[DFT-PBEsol] tetragonal FeSbO4 (space group I41md, tetragonal), -1.2% biaxial strain in the (001) plane: theoretical electronic band gap = 0.00 eV
[DFT-HSE06] xenotime ErPO4 (remark: doubtful: the run may have ended in a false, metastable or unconverged electronic or spin state): theoretical electronic band gap = 0.00 eV
[BLYP] WMoP2As2 (space group Cm), +1.5% biaxial strain in the (010) plane: theoretical electronic band gap = 0.00 eV
[DFT-HSE06] tetragonal PuSe2 (space group P4/nmm, tetragonal), +0.5% biaxial strain in the (001) plane: theoretical electronic band gap = 0.00 eV
[DFT-PBEsol] Ba4NiBiO8 (space group Cmmm), +1.5% uniaxial strain along [001]: theoretical electronic band gap = 0.00 eV
[DFT-PBEsol] rhombohedral Zn6MgS6Se (space group R3m, rhombohedral), +2% biaxial strain in the (0001) plane: theoretical electronic band gap = 1.55 eV
[mBEEF] monoclinic Ni3CoMo4Si4 (space group Pm, monoclinic): theoretical electronic band gap = 0.00 eV
[DFT-r2SCAN] VSn4 (space group I-42m), -1% uniaxial strain along [100]: theoretical electronic band gap = 0.00 eV
[PBE0] rhombohedral AlGaIn2P4 (space group R3m, rhombohedral), -0.8% biaxial strain in the (0001) plane: theoretical electronic band gap = 2.44 eV [experiment: unstrained Al0.25Ga0.25In0.5P (alloy, F-43m): band gap 2.25 eV (disordered alloy, at direct-indirect crossover composition)]
[DFT-HSE06] monoclinic ordered NbMo2.5W2.5 (space group P2/c, monoclinic), +0.5% biaxial strain in the (001) plane: theoretical electronic band gap = 0.00 eV
[HSEsol] tetragonal LiClF (space group I4/mmm, tetragonal): theoretical electronic band gap = 2.68 eV
[vdW-DF2] LaIr2Ga2 (space group P4/nmm): theoretical electronic band gap = 0.00 eV